DFT results

Compound & Symmetry & System & Method & Remark & Result \\
\hline
CoFe & Pm-3m & (110) surface, 4.0 Å film & r²SCAN & - & magnetic moment per atom 2.38 μ_B/atom \\
YFeF$_{6}$ (yttrium iron fluoride) & C2/m & - & GGA-PBEsol & doubtful & average electron effective mass 5.62 m_0 \\